DFT results

Hf$_{2}$TlC(10$\bar{1}$2) (P6$_{3}$/mmc); r2SCAN; work function: 3.5 eV
BaAl$_{4}$(100) (I4/mmm); r2SCAN; work function: 3.4 eV